Bi_Sb in tetragonal copper manganese antimonide (CuMnSb) (space group No. 119) (1 in every 8 substituted) was studied in PBEsol, where its energy of substitution equals 0.6 eV.